At the HSE06 level, tetragonal Ce1 In2 La1 Pt8 [P-4m2] (remark: doubtful: it includes the strain energy of another functional's geometry) shows an excess enthalpy over a mechanical mixture of F-43m CePt4In and F-43m LaPt4In of 3.399 meV per atom.